Formula  Method  Work of separation [J/m^2]  Closest atomic contact across the interface [angstrom]  Interfacial dipole shift [eV]
Fm-3m CeO2(110) on Pm-3m LaAlO3(110)  r2SCAN+rVV10  1.42  2.27  -1.78